Calculated properties

Calculations on orthorhombic BaCdMgTe<sub>3</sub> (space group Cmcm) with DFT (r2SCAN) (remark: without LO-TO splitting) yield a maximum zone-center phonon frequency (no LO-TO splitting) of 276 cm-1.